First-principles data

Task: estimate the PBEsol+DMFT result for Pt3RhCa2 (R-3m, No. 166) (+6.75% shear, axes [1-100] and [0001]).
Answer: calculated band gap 0.00 eV

Task: estimate the rVV10 result for Ge3Sb2S6 (R3m, No. 160).
Answer: calculated band gap 0.00 eV

Task: estimate the WC result for SnS2 (Pnnm, No. 58) (in the unit cell of PbS2).
Answer: calculated band gap 0.29 eV
Experimentally, unstrained SnS2 (P-3m1) has a band gap of 2.28 eV (single crystal, 300 K, indirect, XPS and IPES).

Task: estimate the WC result for Lu2RbCsO4 (P-6m2, No. 187).
Answer: calculated band gap 2.69 eV

Q: What does HSE06 give for CSi7 (Pmm2, No. 25)?
A: The calculated band gap is 0.00 eV.

Task: estimate the HSE06 result for monoclinic Ag2CO3 (pressurized to 8 GPa).
Answer: calculated band gap 1.99 eV
In the lab, Ag2CO3 (monoclinic, P21/m) at ambient pressure shows a band gap of 2.5 eV.

Task: estimate the HSE06 result for Ba4N2BrI (R-3m, No. 166).
Answer: calculated band gap 1.96 eV

Task: estimate the r2SCAN result for BaH2 (Pnma).
Answer: calculated band gap 3.28 eV

Task: estimate the HISS result for stannite-type SnZnCu2Se4 (-1% isotropic strain within the (110) plane).
Answer: calculated band gap 1.19 eV
As measured, unstrained SnZnCu2Se4 (tetragonal, I-4) has a band gap of 1.0 eV.

Q: What does r2SCAN give for Rb4SeTe (R-3m) (-3.6% biaxial strain in the (11-20) plane, other dimensions held)?
A: The calculated band gap is 2.28 eV.

Q: What does HSE06 give for GaAl2InBAs5 (Cm, No. 8) (+3% isotropic strain within the (001) plane)?
A: The calculated band gap is 1.23 eV.

Task: estimate the HSE06 result for Ca2CdIn (P4/mmm).
Answer: calculated band gap 0.00 eV

Task: estimate the optB88-vdW result for Sc3Te2Se (P-3m1, No. 164) (-4.5% uniaxial strain parallel to [0001]).
Answer: calculated band gap 0.00 eV

Q: What does RS-DDH give for SrAl2S4 (I422)?
A: The calculated band gap is 5.58 eV.

Q: What does r2SCAN give for TaAg7O6 (R3, No. 146)?
A: The calculated band gap is 0.63 eV.

Task: estimate the r2SCAN result for AlNi5 (Cmmm, No. 65) (-3% uniaxial strain parallel to [001]).
Answer: calculated band gap 0.00 eV